DFT results

gaseous BH2I by PBE0-D3(BJ) => distance from the central B to the ligand H atom 1.187 angstrom, distance from the central B to the ligand I atom 2.100 angstrom, IAO charge on the central B -0.18 e, q_Bader(B), central atom 1.59 e
the reaction Ir(C2H4)(acac)* → Ir(C2H4)* + acac* on Ir(211), acac: acetylacetonate by harmonic transition-state theory on rev-vdW-DF2 (remark: this method missed its lab check on barriers) => log10(kf/s⁻¹) at 200 °C 7.9, log10(kf/s⁻¹) at 300 °C 8.7, log10(kf/s⁻¹) at 400 °C 9.2, log10 of the backward rate constant in site⁻¹ s⁻¹ at 300 °C and unit coverages 3.5
substitutional Hf at the Ti site 1.8 Å below the Si-terminated C54-TiSi₂(111) surface, c > b > a cell setting by r²SCAN+rVV10 on rescaled rev-vdW-DF2 geometries (remark: the same calculation in rev-vdW-DF2 missed its lab check on pure metals; the clean surface is partly reconstructed) => energy to replace one titanium atom with hafnium using the elemental solids as reservoirs -0.07 eV, E_seg (vs. equivalent site 4.7 Å deep, negative when this site is preferred) -0.43 eV
gas-phase reaction Co(hfac)3 → Co(hfac)2 + hfac, hfac: hexafluoroacetylacetonato by ωB97M(2)//PBE0-D3(BJ) (remark: not checked against measurements; the functionals disagree widely) => bond dissociation enthalpy, ΔH_298 273.7 kJ/mol
clean (0001) facet of Ru, reaction [C4H6O]H* + RuO4 → [C4H6O]ORuO2(OH)* at a full inhibitor layer of butanal (bound by butanal → C4H7O* + ½ H2; 3.8 per nm²), lateral cell area 1.57 nm², under 10 Pa of gas by transition-state theory on rev-vdW-DF2//r²SCAN+rVV10 (remark: not checked against measurements; its electronic state is in doubt; the adsorbed precursor is ionized, so this holds only at about one per cell; with estimated vibrations) => Ea(from adsorbed state, 250 °C) in the Arrhenius rate law 0.54 eV, log10 of the rate constant from the adsorbed state in s⁻¹ at 250 °C 6.2
aqueous cleavage of the Si-N bond of SiF3-N(SiH3)2 (a cluster model of silicon nitride) by HO2⁻ (keeping its O-O bond), 3 additional explicit H₂O, etchant at 1 mol L⁻¹, associative reaction path by ωB97M-V/SMD//B3LYP-D4 (remark: this method missed its lab check; no saddle was found, so a constrained structure stands in for it; in ωB97M-V/SMD it lies below a neighboring minimum, so is no barrier from that side) => activation free energy from the separated reactants to the first transition state (Si–O bond formation) at 25 °C 18.4 kJ/mol
amorphous mixed oxide of indium, gallium and zinc in the atomic proportions 5:1:6, Zn atom (neighbours O at 1.90, 1.92 and 1.92 Å; nearest metal In at 2.73 Å; 1.96 Å from the defect) at an O vacancy (charge +1; the missing O was bonded to 2 In and 2 Zn; nearest metals Zn at 2.0 Å, In at 2.0 Å, In at 2.1 Å, Zn at 2.2 Å and Zn at 3.1 Å) by r2SCAN (remark: a learned potential made the glass; it may ionize in a larger cell; this form is never the stable one in HSE06) => s-orbital spin population in the atom's PAW sphere 0.035 electrons, p-projected spin density integrated over the atomic PAW sphere 0.047 electrons, on-site d spin population (PAW sphere) 0.010 electrons
Sn on Zn's site near the interface of amorphous Al2O3 on amorphous InGaZn4O7, 0.3 Å into the amorphous InGaZn4O7 from interface 1 by TASK (remark: one site in one model; the glass itself may hold the carrier; the same calculation in HSE06 missed its lab check) => Et − Ev (+2/0), a-InGaZn₄O₇ 1.84 eV